Simulation summary

cubic TaMoW2 (Fm-3m, No. 225), lattice parameters set to TaNbW2 values / GGA-PBEsol / DOS near E_F (about ±0.2 eV) 0.393 states/eV per atom / mean Fermi velocity ⟨v_F⟩ 7.620 10⁵ m/s / intraband plasma frequency ω_p (isotropic average) 7.020 eV / direction-averaged ρλ 8.949 10⁻¹⁶ Ω m²
orthorhombic magnesium orthotitanate (Pbam, No. 55) / r²SCAN / ΔE relative to Fd-3m 62.22 meV per atom
ScRhAu2 (P4/mmm), +1.5% uniaxial strain along [110] / AM05 / calculated band gap E_g 0.00 eV
CsCl-type iron monosilicide / WC / V/N 10.3 A^3/atom